Calculated properties

Q: What does r²SCAN give for zinc blende GaN with Li on 8.33% of the cation sites and Nb on 8.33% of the cation sites (stress-free, one quasi-random Ga40Li4Nb4N48 cell) (remark: not checked against measurements)?
A: The energy relative to the wurtzite phase is -19.4 meV per formula unit.

Q: What does r²SCAN give for NaCl-type AlN with Y substituting 8.33% of the cations (stress-free, one quasi-random Al44Y4N48 cell) (remark: the same calculation in r2SCAN+rVV10 missed its lab check)?
A: The energy relative to the wurtzite phase is 378.3 meV per formula unit.

Task: estimate the DFT-LDA result for NaCl-type AlN with Sc substituting 33.3% of the cations (stress-free, one quasi-random Al32Sc16N48 cell) (remark: the same calculation in r2SCAN+rVV10 missed its lab check).
Answer: energy relative to the wurtzite phase 3.3 meV per formula unit

Q: What does DFT-LDA give for zb-GaN:Mg,Ti with Mg on 16.7% and Ti on 16.7% of cation sites (stress-free, one quasi-random Ga32Mg8Ti8N48 cell) (remark: not checked against measurements)?
A: The energy relative to the wurtzite phase is 11.9 meV per formula unit.

Q: What does GGA-PBEsol give for cubic rocksalt (B1) AlN with calcium and vanadium substituting 16.7% and 8.33% of the cations, respectively (stress-free, one quasi-random Al36Ca8V4N48 cell) (remark: the same calculation in r2SCAN+rVV10 missed its lab check)?
A: The energy relative to the wurtzite phase is 197.3 meV per formula unit.

Task: estimate the DFT-LDA result for cubic rocksalt (B1) GaN with magnesium and titanium substituting 8.33% and 8.33% of the cations, respectively (stress-free, one quasi-random Ga40Mg4Ti4N48 cell) (remark: the same calculation in r2SCAN+rVV10 missed its lab check).
Answer: energy relative to the wurtzite phase 619.8 meV per formula unit

Q: What does HSE06 on r2SCAN+rVV10 geometries give for layered hexagonal (held flat) Al0.67Sc0.33N with Be on 4.17% of the cation sites and O on 4.17% of the anion sites (stress-free, one quasi-random Al30Sc16Be2N46O2 cell) (remark: not checked against measurements)?
A: The energy relative to the wurtzite phase is 89.3 meV per formula unit.

Q: What does GGA-PBEsol give for zinc blende AlN with Ge on 18.8% of the cation sites and compensating vacancies on 6.25% of the cation sites (stress-free, one quasi-random Al36Ge9N48 cell) (remark: not checked against measurements)?
A: The energy relative to the wurtzite phase is 53.0 meV per formula unit.

Task: estimate the HSE06 on r2SCAN+rVV10 geometries result for cubic rocksalt (B1) AlN with zinc and zirconium substituting 8.33% and 8.33% of the cations, respectively (stress-free, one quasi-random Al40Zn4Zr4N48 cell) (remark: the same calculation in r2SCAN+rVV10 missed its lab check).
Answer: energy relative to the wurtzite phase 290.3 meV per formula unit

Q: What does r²SCAN give for rock salt Ga0.75Sc0.25N with compensating vacancies on 4.17% of the cation sites and compensating vacancies on 4.17% of the N sites (stress-free, one quasi-random Ga34Sc12N46 cell) (remark: the same calculation in r2SCAN+rVV10 missed its lab check)?
A: The energy relative to the wurtzite phase is 395.7 meV per formula unit.

Q: What does DFT-LDA give for zinc-blende-type Al0.75Sc0.25N alloyed with Hf, with cation-site fractions of 6.25% Hf and 2.08% compensating vacancies (stress-free, one quasi-random Al32Sc12Hf3N48 cell) (remark: not checked against measurements)?
A: The energy relative to the wurtzite phase is 134.2 meV per formula unit.

Q: What does r2SCAN+rVV10 give for cubic zinc-blende Al0.83Sc0.17N with 4.17% of the cations substituted by La (stress-free, one quasi-random Al38Sc8La2N48 cell) (remark: not checked against measurements)?
A: The energy relative to the wurtzite phase is 77.4 meV per formula unit.

Task: estimate the DFT-LDA result for cubic zinc-blende GaN with 41.7% of the cations substituted by In (stress-free, one quasi-random Ga28In20N48 cell) (remark: not checked against measurements).
Answer: energy relative to the wurtzite phase 3.9 meV per formula unit

Q: What does r2SCAN+rVV10 give for zb-GaN:Mg,Nb with Mg on 4.17% and Nb on 2.08% of cation sites (stress-free, one quasi-random Ga45Mg2NbN48 cell) (remark: not checked against measurements)?
A: The energy relative to the wurtzite phase is 25.6 meV per formula unit.

Task: estimate the HSE06 on r2SCAN+rVV10 geometries result for zb-Al0.67Sc0.33N:Mg,Ti with Mg on 8.33% and Ti on 8.33% of cation sites (stress-free, one quasi-random Al24Sc16Ti4Mg4N48 cell) (remark: not checked against measurements).
Answer: energy relative to the wurtzite phase 122.6 meV per formula unit

Q: What does r2SCAN+rVV10 give for cubic zinc-blende GaN with 33.3% of the cations substituted by Sc (stress-free, one quasi-random Ga32Sc16N48 cell) (remark: not checked against measurements)?
A: The energy relative to the wurtzite phase is 29.8 meV per formula unit.

Task: estimate the r2SCAN+rVV10 result for NaCl-type GaN with Lu substituting 8.33% of the cations (stress-free, one quasi-random Ga44Lu4N48 cell) (remark: this method missed its lab check).
Answer: energy relative to the wurtzite phase 747.1 meV per formula unit

Task: estimate the r²SCAN result for zinc-substituted bulk AlN in the graphite-like hexagonal phase (sheets held planar, 18.8% of cations substituted, compensated by removing 6.25% of the nitrogen) (stress-free, one quasi-random Al39Zn9N45 cell) (remark: not checked against measurements).
Answer: energy relative to the wurtzite phase 179.6 meV per formula unit

Q: What does r2SCAN+rVV10 give for cubic zinc-blende AlN with 27.1% of the cations substituted by Sc (stress-free, one quasi-random Al35Sc13N48 cell) (remark: not checked against measurements)?
A: The energy relative to the wurtzite phase is 99.0 meV per formula unit.

Task: estimate the r²SCAN result for rock salt AlN with Sc on 41.7% of the cation sites (stress-free, one quasi-random Al28Sc20N48 cell) (remark: the same calculation in r2SCAN+rVV10 missed its lab check).
Answer: energy relative to the wurtzite phase 86.4 meV per formula unit

Q: What does HSE06 on r2SCAN+rVV10 geometries give for rock salt GaN with Ca on 8.33% of the cation sites and Ge on 8.33% of the cation sites (stress-free, one quasi-random Ga40Ca4Ge4N48 cell) (remark: the same calculation in r2SCAN+rVV10 missed its lab check)?
A: The energy relative to the wurtzite phase is 774.0 meV per formula unit.

Q: What does GGA-PBEsol give for NaCl-type AlN with Lu substituting 16.7% of the cations (stress-free, one quasi-random Al40Lu8N48 cell) (remark: the same calculation in r2SCAN+rVV10 missed its lab check)?
A: The energy relative to the wurtzite phase is 221.9 meV per formula unit.

Q: What does HSE06 on r2SCAN+rVV10 geometries give for NaCl-type Ga0.75Sc0.25N with Al substituting 16.7% of the cations (stress-free, one quasi-random Ga28Sc12Al8N48 cell) (remark: the same calculation in r2SCAN+rVV10 missed its lab check)?
A: The energy relative to the wurtzite phase is 461.4 meV per formula unit.

Q: What does GGA-PBEsol give for cubic zinc-blende AlN with 45.8% of the cations substituted by Sc (stress-free, one quasi-random Al26Sc22N48 cell) (remark: not checked against measurements)?
A: The energy relative to the wurtzite phase is 127.7 meV per formula unit.